Compound & Symmetry & Case & Functional & Result \\
\hline
Ir3Zn4 & R-3m & - & PBEsol & elastic constant C33 265.1 GPa; elastic constant C44 31.70 GPa; ν_VRH 0.379; longitudinal acoustic velocity (polycrystalline average) 4.271 km/s; polycrystalline transverse sound velocity 1.885 km/s; elastic Debye temperature θ_D 259.0 K \\
Ba2CdSe2F2 & P-4m2 & - & PBEsol & elastic constant C33 61.24 GPa; elastic constant C44 31.41 GPa; ν_VRH 0.287; longitudinal acoustic velocity (polycrystalline average) 3.817 km/s; polycrystalline transverse sound velocity 2.086 km/s; elastic Debye temperature θ_D 239.3 K \\
InGa2AlAs4 & P-42m & - & r2SCAN & elastic constant C33 107.6 GPa; elastic constant C44 51.90 GPa; ν_VRH 0.255; calculated Vickers hardness (empirical relation) 6.077 GPa; longitudinal acoustic velocity (polycrystalline average) 4.948 km/s; polycrystalline transverse sound velocity 2.838 km/s \\
U₃Si & I4/mmm & initial structure: Fmmm & PBEsol & elastic constant C33 278.8 GPa; elastic constant C44 119.2 GPa; ν_VRH 0.235; longitudinal acoustic velocity (polycrystalline average) 4.232 km/s; polycrystalline transverse sound velocity 2.491 km/s; elastic Debye temperature θ_D 311.5 K \\